Computed values

compound; space group; case; theory; result
Ni8CrV; P4/m; (001) in-plane biaxial strain of +2.4%, no out-of-plane cell relaxation; SevenNet-0 (machine-learned potential); "strain energy 15.22 meV/atom; average in-plane stress (tensile positive) 9.038 GPa"
zinc-blende gallium arsenide; -; +4.5% shear, axes [001] and [110]; PET-OMAD-S (machine-learned potential); "strain energy 7.152 meV/atom; shear stress component 2.226 GPa"
Ga2S2Te; I41md; -1.5% uniaxial strain along [100]; r2SCAN meta-GGA; "strain energy 1.148 meV/atom; uniaxial stress (tension positive) -0.941 GPa"
Al2AsSb; R3m; +1% [11-20] uniaxial strain, lateral dimensions fixed; GGA-PBEsol; "strain energy 0.837 meV/atom; uniaxial stress (tension positive) 1.069 GPa"